| Formula | Symmetry | System | Method | Remark | Result |
|---|---|---|---|---|---|
| cubic Cu | Fm-3m | decohesion at a (111) layer of sulfur atoms substituting for copper, 9.04 S per nm² or 1 per 2 primitive cells of the plane, neutral cell, cut between atomic planes 2.06 Å apart | PBEsol on rescaled r²SCAN geometries | the same calculation in r2SCAN missed its lab check | change in the relaxed work of separation per S atom (its segregation energy from the crystal to the new surface, negative if it embrittles) -1.24 eV; relative change in the relaxed work of separation (from the pure crystal's) -55.1 % |
| cubic TiN | Fm-3m | decohesion at a (100) layer of sulfur atoms substituting for nitrogen, 2.79 S per nm² or 1 per 4 primitive cells of the plane, neutral cell, cut between atomic planes 2.12 Å apart, with Ti and N outermost on both sides | RPBE on rescaled r²SCAN geometries | not checked against measurements | change in the relaxed work of separation per S atom (its segregation energy from the crystal to the new surface, negative if it embrittles) -3.33 eV; relative change in the relaxed work of separation (from the pure crystal's) -71.6 %; relaxed work of separation (both faces together) 0.581 J/m² |